DFT results

At the r2SCAN level, tetragonal La3ScZn4 (space group P4/mmm) shows a net magnetic moment of 0.09 μB per atom.
At the r2SCAN shifted to the HSE06 gap level, monoclinic Rb2HAsO4·2H2O (space group P21/c) shows a refractive index at long wavelengths of 1.54, an electronic permittivity of 2.38, a refractive index at 589 nm of 1.55, a birefringence at long wavelengths of 0.026, a birefringence at 589 nm of 0.026 and a Abbe number of 64.
At the r2SCAN level, orthorhombic La7Ir2Te2 (space group Imm2) shows a nearest neighbours (La–Ir) of 2.95 Å and a nearest neighbours (La–Te) of 3.31 Å.
At the r2SCAN+rVV10 level, Sr2Ca2Sb2O (space group I4/mmm) shows an elastic constant (C11) of 103 GPa, an elastic constant (C12) of 32.1 GPa, an elastic constant (C13) of 24.2 GPa, an elastic constant (C33) of 93.9 GPa, an elastic constant (C44) of 29.5 GPa and an elastic constant (C66) of 52.7 GPa.
At the r2SCAN+rVV10 level, Ba2CaAl2P4 (space group C2/m) shows a mean electron effective mass of 0.36 electron masses.
According to r2SCAN, rhombohedral Y4Mg3In (space group R-3m) has a shear modulus of 30.5 GPa, a Young's modulus of 75.9 GPa, a Poisson ratio of 0.24, a density of 4.14 g/cm³, a hydrostatic bulk modulus of 49.3 GPa and a universal anisotropy index of 2.3.
At the r2SCAN+rVV10 level, hexagonal perovskite CsCuCl3 (space group P6122) shows a distance to the next valence band of its spin of 0.00 eV.
According to r2SCAN, BaCa4Rh2 (space group Ima2) has a nearest neighbours (Ca–Rh) of 2.76 Å and a nearest neighbours (Ba–Rh) of 3.06 Å.
According to r2SCAN+rVV10, orthorhombic Ba5PtSb2 (space group Pnma) has a net magnetic moment of 0.03 μB per atom.
According to r2SCAN+U, orthorhombic CsCuNiF5 (space group Imma) has a mean Bader charge (Cs) of 0.94 e, a mean Bader charge (Cu) of 1.33 e, a mean Bader charge (Ni) of 1.51 e and a mean Bader charge (F) of -0.76 e.
According to r2SCAN+rVV10, tetragonal Hg3BeSe4 (space group I-42m) has an elastic constant (C11) of 75.4 GPa, an elastic constant (C12) of 51.4 GPa, an elastic constant (C13) of 51.5 GPa, an elastic constant (C33) of 73.4 GPa, an elastic constant (C44) of 24.2 GPa and an elastic constant (C66) of 28.3 GPa.
According to r2SCAN, monoclinic La2AgGa2 (space group C2/m) has a plasma frequency of 2.24 eV, a rms Fermi velocity of 2.67 ×10⁵ m/s, a resistivity times mean free path of 29.2 ×10⁻¹⁶ Ω m², a lowest plasma frequency of 1.84 eV, a highest plasma frequency of 2.42 eV and a resistivity times mean free path along best axis of 23.9 ×10⁻¹⁶ Ω m².
At the r2SCAN level, stillwellite-type CaBPO5 shows an electron density of states mass of 0.53 m_e, an effective density of conduction states at 300 K of 9.7e+18 per cm³, a distance to the next conduction band of 0.80 eV, a hole mass of 1.5 m_e, a hole density of states mass of 3.1 m_e and an effective density of valence states at 300 K of 1.4e+20 per cm³.
At the r2SCAN level, orthorhombic La12InGa5 (space group Immm) shows a mean Bader basin volume (La) of 31.2 Å³, a mean Bader basin volume (In) of 50.2 Å³ and a mean Bader basin volume (Ga) of 31.6 Å³.
At the r2SCAN+rVV10 level, tetragonal MgGa2Se4 (space group I-42m) shows a hole mass (in the ab plane) of 0.62 m_e and a hole mass (along c) of 1.6 m_e.
At the r2SCAN+U shifted to the HSE06 gap level, SnWF5 (space group C2/c) shows an onset of direct absorption at 1 per μm of 3.43 eV, a computed onset above band gap of 0.60 eV, an onset of direct absorption at 10 per μm of 4.59 eV, a direct absorption at 589 nm of 0.00 per μm and an efficiency of an ideal solar cell 0.5 μm thick by direct absorption of 1.9 %.
At the r2SCAN shifted to the HSE06 gap level, rhombohedral Li4SmEr3Se8 (space group R-3m) (remark: 4f levels left out) shows a computed onset above band gap of 1.10 eV, an onset of direct absorption at 10 per μm of 3.52 eV, a direct absorption at 589 nm of 0.00 per μm and an efficiency of an ideal solar cell 0.5 μm thick by direct absorption of 2.4 %.
At the r2SCAN level, triclinic HgZn2NpO6 (space group P-1) shows an electron density of states mass of 4.8 m_e, an effective density of conduction states at 300 K of 2.6e+20 per cm³, a distance to the next conduction band of its spin of 0.08 eV, a hole density of states mass of 38 m_e, an effective density of valence states at 300 K of 5.8e+21 per cm³ and a distance to the next valence band of its spin of 0.44 eV.
At the r2SCAN+U+rVV10 level, trigonal InPuVCl6 (space group P-31c) shows a net magnetic moment of 0.00 μB per atom.
According to HSE06, rhombohedral Mg2ScTaO6 (space group R3) has a computed least direct gap of 6.25 eV, a computed band gap with spin-orbit coupling of 6.00 eV and a computed least direct gap with spin-orbit coupling of 6.16 eV.
According to r2SCAN, La3Mg3PtAu2 (space group P-62m) has a states at Fermi level with spin-orbit coupling of 0.79 per eV per atom.
At the r2SCAN level, tetragonal SrZrPd2 (space group P4/mmm) shows a computed band gap of 0.00 eV.
According to r2SCAN, rhombohedral Ca2Au9Bi (space group R-3m) has a mean interband ε2 from 800 to 2500 nm of 42.
According to r2SCAN, cubic NbFe4Sn (space group F-43m) has a mean Bader basin volume (Nb) of 15.2 Å³, a mean Bader basin volume (Fe) of 12.6 Å³ and a mean Bader basin volume (Sn) of 19.0 Å³.